CaAl2HfO6 (P4/mmm) was studied in MACE-MPA-0+D3(BJ) (machine-learned potential), where its Voigt–Reuss–Hill shear modulus equals 125.1 GPa, its Young's modulus (Voigt–Reuss–Hill average) equals 310.5 GPa, its C11 equals 352.4 GPa, its C12 equals 129.3 GPa, its C13 equals 113.7 GPa and its C33 equals 382.2 GPa.
Ge4Si (I-4m2) was studied in DFT (LDA), where its formation energy from the elements equals 0.01 eV per atom.
Within PBE+D3(BJ), SnSSe (P-3m1) (-1.6% biaxial strain in the (0001) plane) is found to have a (0001) out-of-plane strain of 1.517 %.
KTl6VO6 (R-3m) was studied in DFT (r2SCAN), where its magnetization M equals 0.00 μB per atom.
aluminum orthoniobate (P-4m2) was studied in DFT (PBEsol) (remark: doubtful), where its electron effective mass m* equals 0.70 m0.
W4S5Te3 (Cm) was studied in PBE+D3(BJ), where its min. W–1NN distance equals 2.391 angstrom and its longest center-to-vertex distance in the W coordination polyhedron equals 2.732 angstrom.
manganese thiophosphate (C2/m) (+1.5% uniaxial strain along [010]) was studied in r2SCAN+rVV10, where its average volume per atom equals 20.5 Å³ per atom.
SiS2-type beryllium dichloride (-2% biaxial strain in the (100) plane) was studied in GLLB-SC, where its directionally averaged hole effective mass (harmonic mean) equals 3.185 m0.